Experiment gives Pd (Fm-3m) a shear modulus of 48.1 GPa (293 K), a Young's modulus of 121 GPa, a C11 of 234.1 GPa (fcc, 0 K) and a C12 of 176 GPa (fcc, 298 K). PBEsol predicts that palladium [Fm-3m] has a near-Fermi-level density of states (DOS, window half-width ≈ 0.2 eV) of 2.211 states/eV per atom, an average vF of 2.987 10⁵ m/s, a G_VRH of 54.79 GPa, an isotropic Young's modulus in the Voigt–Reuss–Hill (VRH) scheme of 151.1 GPa, an elastic stiffness c11 of 250.1 GPa and an elastic stiffness c12 of 186.6 GPa.
r2SCAN gives GaAl4N5 [Imm2] (remark: doubtful) a hole effective mass (harmonic mean over directions) of 0.894 m0.
PET-OMAD-S (machine-learned potential) gives WPd3Cu2 [P4/mmm] a cell volume per atom of 14 Å3/atom.
r2SCAN gives Fe7Pd9 [I4/mmm] (remark: not the ground state) a theoretical density of 9.934 g cm⁻³, a mean nearest-neighbor separation of 2.606 Å, an a of 8.035 Å, a lattice parameter c of 6.984 Å and an avg. NN distance at the Fe site (12 neighbors) of 2.722 Å.
PBEsol gives CsNa2As [Pmmn] (remark: without LO-TO splitting) a highest Γ-point phonon frequency of 209 cm-1.
r2SCAN predicts that In3Ga4SbAs6 [Cm] (under biaxial strain of -2% in the (001) plane) has a distance from gallium to the furthest atom in its first coordination sphere of 2.604 Å and a strain along the (001) plane normal of 1.203 %.
LDA (VWN) predicts that Ta2NbMo3 [I4/mmm] has a near-Fermi-level density of states (DOS, window half-width ≈ 0.4 eV) of 0.756 states/eV per atom.
PBEsol predicts that LuGaO3 [P6_3/mmc] has a cell volume per atom of 12 Å3/atom.
PET-OMat-S+D3(BJ) (machine-learned potential) gives nitrogen [P6_3/mmc] (under biaxial strain of -2% in the (0001) plane) an energy relative to the unstrained structure of 0.440 meV atom⁻¹ and an average in-plane stress (tensile positive) of -0.198 GPa.
PBEsol predicts that Al5GaNP3As2 [Pm] has a cell volume per atom of 19 Å3/atom.
HSE06 gives CsCuF6 [R-3] (under biaxial strain of +0.5% in the (10-10) plane) a theoretical direct gap Eg,dir of 2.958 eV, an energy relative to the unstrained structure of 0.054 meV atom⁻¹ and an average in-plane stress (tensile positive) of 0.108 GPa.
LAK gives calcite-type GaBO3 [R-3c] an optical absorption threshold at 10 per micron of 7.164 eV, an optical reflectivity at a wavelength of 589 nm of 8.164 %, an index of refraction n for 589 nm light of 1.800, an extinction coefficient κ (λ = 589 nm) of 0.000, an index of refraction n for 193 nm light of 2.090 and an extinction coefficient κ (λ = 193 nm) of 0.077.
r²SCAN+D3(BJ) predicts that Hf3TiS2Se6 [P3m1] (remark: doubtful) has an average electron effective mass of 0.36 m0.
r2SCAN predicts that LaCdPO [R-3m] has a cell volume per atom of 20 Å3/atom.
PBEsol predicts that LuPdAl [Pnma] has a cell volume per atom of 18 Å3/atom.
PET-MAD-S 1.6 (machine-learned potential) predicts that LaWO4 [I4_1/a] has a lowest zone-center optical phonon frequency (negative if imaginary) of 72.59 cm-1.
r2SCAN gives Cd2Hg3S2Te3 [Imm2] (at 6 GPa) a cell volume per atom of 23 Å3/atom.
WC gives ScFeSb [P63mc] (remark: doubtful: it includes the strain energy of another functional's geometry) an enthalpy of formation of -0.5 eV/atom.
mBEEF predicts that Hf2MnPt9 [P4/mmm] (ferromagnetic configuration) (remark: doubtful: it includes the strain energy of another functional's geometry) has an enthalpy of formation of -1.0 eV/atom.
MACE-MPA-0 (machine-learned potential) gives V10Fe [C2/m] a cell volume per atom of 13 Å3/atom.
Experimentally, NpF3 (hexagonal, P-3c1) has a density of 8.95 g/cm³. PBEsol predicts that neptunium trifluoride [P6_3/m] has a theoretical density of 7.873 g cm⁻³, a mean nearest-neighbor separation of 2.385 Å, an a of 6.135 Å, a lattice parameter c of 3.804 Å and an avg. NN distance at the F site (3 neighbors) of 2.425 Å.
r2SCAN gives WMoRuCu [Pmm2] an a of 2.759 Å, a b lattice parameter of 4.349 Å, a lattice parameter c of 4.742 Å, a theoretical density of 12.97 g cm⁻³, a mean nearest-neighbor separation of 2.674 Å and a shortest bond length from W to its first coordination sphere of 2.705 Å.
r2SCAN predicts that Ag3AuCd2O8 [P-1] has a distance from silver to the furthest atom in its first coordination sphere of 2.014 Å.
PBEsol gives UCuP2 [I4/mmm] an enthalpy of formation of -0.7 eV/atom.